Calculated properties

We ran r2SCAN+rVV10+SOC on Al<sub>2</sub>Au<sub>2</sub>Zn (Pmmn, orthorhombic) and found that its computed band gap is 0.0 eV.

We ran r2SCAN on a neutral Pd-site vacancy (VPd) (site 2 of 3) in InLa<sub>2</sub>Pd<sub>4</sub>Zn<sub>3</sub> (P-4m2, tetragonal) (30 atoms/cell) and found that its mean outward NN displacement Δr around the defect is -0.280 Å and its largest displacement magnitude among host-lattice atoms is 0.300 Å.

We ran r2SCAN+D3(BJ) on In substituting for Sr (6-fold site) in Sr3SiO5 (P4/ncc) (1 in 12) and found that its net spin magnetisation per cell is 1 μ_B and its highest spin moment of any atom is 0.183 μ_B.

When Al<sub>4</sub>CoNi<sub>2</sub> (C2/m, monoclinic) is calculated with r2SCAN, the volume per atom is 12 Å3/atom.

When a (001) film of permanganate of potash (with a thickness of about 11 Å) is calculated with HSE06, the ionisation energy is 8.7 eV.

We ran PET-OMat-S (machine-learned potential) on AlFe<sub>4</sub>Si<sub>2</sub>V (R-3m, rhombohedral) and found that its bulk modulus B<sub>0</sub> is 233 GPa.

When a neutral Pt vacancy in La3Pt2NiZn3 (P-62m) (27-atom cell) is calculated with r2SCAN+rVV10+SOC, the density of electronic states g(E) within roughly 0.4 eV on either side of the Fermi level is 0.668 states/eV per atom.

We ran MS1 on a neutral Sn-on-In antisite (SnIn) (next to 1 In, 6 Ni and 2 Sn) in InNi<sub>2</sub>Sn (Pmm2, orthorhombic) (24 atoms/cell) and found that its density of electronic states g(E) within roughly 0.4 eV on either side of the Fermi level is 0.502 states/eV per atom.

When BaCu<sub>4</sub>P<sub>2</sub> (R-3m, rhombohedral) is calculated with PET-MAD-S 1.6 (machine-learned potential), the formation energy per atom is -0.5 eV atom⁻¹.

We ran RS-DDH on Mo substituting for Gd (MoGd) in hexagonal gadolinium sesquioxide (P-3m1, trigonal) (1 in every 12 substituted) (remark: doubtful) and found that its computed maximum bandgap in the neighbourhood of the Fermi energy is 3.750 eV. In the lab, undoped Gd2O3 (bixbyite, Ia-3) shows a band gap of 5.3 eV.

When Ni substituting for Ge (NiGe) in scheelite zirconium orthogermanate (1 in every 4 substituted) is calculated with PBEsol, the net spin magnetisation per cell is 2 μ_B and the highest spin moment of any atom is 1.166 μ_B.

We ran r2SCAN on a (10-10) film of Co<sub>2</sub>CuNi<sub>2</sub> (approximately 8 Å thick, indexed in the ordered unit cell, with Pd on the outermost Ni sites) and found that its work function φ is 4.4 eV.